Task: estimate the TPSS result for ordered Sn0.5Si0.5O2 (Pc) ((001)-plane biaxial strain: +2%, cell clamped out of plane).
Answer: energy relative to the unstrained cell 3.055 meV/atom and mean in-plane stress, positive in tension 1.751 GPa

Q: What does PW91 give for FeNi (Pm-3m)?
A: The formation energy is 0.04 eV per atom.

Q: What does DFT (PBEsol) give for Fe2Te3 (P-31c)?
A: The calculated band gap is 0.00 eV.

Q: What does PBE+D3(BJ) give for CaF2 (Fm-3m)?
A: The static dielectric constant is 8.1.
When it is measured, the static permittivity is 6.47.